Q: What does r2SCAN give for the Σ13 (111) twist grain boundary in fcc Cu?
A: The closest Cu-Cu approach is 2.34 angstrom.